gallium tin telluride (Ga2SnTe) (#122), (110) facet, 10.9 Å thick by DFT-PBEsol -> surface energy 0.50 J/m²
copper aluminum fluoride (CuAlF6) (#148), (11-20) facet, 9.7 Å thick by SOGGA (remark: doubtful: it includes the strain energy of another functional's geometry) -> surface energy 0.69 J/m²
(001) orthorhombic CsO4I surface, 21.6 Å thick by DFT (r2SCAN) -> surface energy 0.12 J/m²
(11-20) ordered Zr0.5Ti0.5As surface (#160), 3.7 Å thick by PET-OMat-S (machine-learned potential) -> surface energy 1.13 J/m²
(010) La4N2O3 surface (#12), 7.3 Å thick by hybrid DFT (HSE06) -> surface energy 0.97 J/m²
(11-20) Zr4InGeN2 surface (#187), 6.5 Å thick by HISS (remark: doubtful: it includes the strain energy of another functional's geometry) -> surface energy 1.72 J/m²
palladium platinum germanide (Pd3PtGe2) (#15), (001) facet, 5.7 Å thick by SevenNet-0 (machine-learned potential) -> surface energy 0.97 J/m²
Fe-Co-Ni compound Fe3Co2Ni (#156), (11-20) facet, 4.9 Å thick by MEAM (force field) (remark: not the ground state) -> surface energy 2.21 J/m²
strontium gold phosphide (SrAuP) (#198), (001) facet, 9.8 Å thick by r²SCAN+D4 -> surface energy 0.88 J/m²
(100) AlBAs2 surface (#115), 16.4 Å thick by DFT (r2SCAN) -> surface energy 0.82 J/m²
Ba-La compound Ba8La (#139), (100) facet, 19.0 Å thick by WC (remark: doubtful: it includes the strain energy of another functional's geometry) -> surface energy 0.63 J/m²
LaIr4B4 (P42/n), (001) surface, 5.9 Å film by DFT-PBEsol -> surface energy 2.33 J/m²
UAu2Al2 (Cmme), (110) surface, 8.5 Å film by rVV10 (remark: not the ground state; doubtful: it includes the strain energy of another functional's geometry) -> surface energy 1.36 J/m²
Pt5Ag (P4/mmm), (110) surface, 9.8 Å film by DFT (r2SCAN) -> surface energy 1.91 J/m²
(010) lithium orthoniobate surface (#31), 11.2 Å thick by DFT-PBEsol -> surface energy 0.46 J/m²
magnesium manganese gallium nitride (Mg2MnGaN4) (#31), (110) facet, 8.5 Å thick by MS1 (remark: doubtful: it includes the strain energy of another functional's geometry) -> surface energy 1.29 J/m²
MgYCu2 (Fm-3m), (110) surface, 11.6 Å film by hybrid DFT (HSE06) (remark: doubtful: it includes the strain energy of another functional's geometry) -> surface energy 1.07 J/m²
V-W-Cr compound V5W2Cr (#139), (100) facet, 6.3 Å thick by DFT-PBEsol -> surface energy 3.11 J/m²
Ca-Ti-Ir compound CaTi2Ir2 (#139), (100) facet, 4.2 Å thick by DFT-PBEsol -> surface energy 1.68 J/m²
Au-Zn compound Au5Zn2 (#15), (001) facet, 7.3 Å thick by vdW-DF2 (remark: doubtful: it includes the strain energy of another functional's geometry) -> surface energy 0.74 J/m²
Cu-Au-Sn compound CuAuSn (#216), (110) facet, 4.3 Å thick by DFT-PBEsol -> surface energy 0.95 J/m²
TaAu5 (C2/m), (110) surface, 5.6 Å film by hybrid DFT (HSE06) (remark: doubtful: it includes the strain energy of another functional's geometry) -> surface energy 1.20 J/m²
(001) L-Mg2NF surface, 10.0 Å thick by hybrid DFT (HSE06) -> surface energy 0.91 J/m²
magnesium iron fluoride (MgFeF4) (#15), (001) facet, 3.6 Å thick by DFT (r2SCAN) -> surface energy 0.58 J/m²
(100) Zn2SiF8 surface (#12), 8.7 Å thick by DFT (r2SCAN) -> surface energy 0.58 J/m²
(110) ordered Cd0.5Zn0.5S surface (#26), 10.2 Å thick by N12 (remark: doubtful: it includes the strain energy of another functional's geometry) -> surface energy 0.31 J/m²
tantalum cobalt phosphide (Ta4CoP) (#124), (101) facet, 7.7 Å thick by BEEF-vdW (remark: doubtful: it includes the strain energy of another functional's geometry) -> surface energy 2.63 J/m²
Mg2Ga (P63/mmc), (0001) surface, 7.2 Å film by WC (remark: doubtful: it includes the strain energy of another functional's geometry) -> surface energy 0.64 J/m²
Y5SnSe4 (I4/m), (100) surface, 18.3 Å film by hybrid DFT (HSE06) (remark: doubtful: it includes the strain energy of another functional's geometry) -> surface energy 0.72 J/m²
(11-20) ordered InP0.25Sb0.75 surface (#160), 11.2 Å thick by rev-vdW-DF2 (remark: doubtful: it includes the strain energy of another functional's geometry) -> surface energy 0.44 J/m²
(10-10) Cd3S2Te surface (#186), 7.4 Å thick by r²SCAN+rVV10 -> surface energy 0.38 J/m²
Hf-Rh-Al compound HfRh2Al5 (#139), (100) facet, 8.1 Å thick by PET-MAD-S 1.6 (machine-learned potential) -> surface energy 2.03 J/m²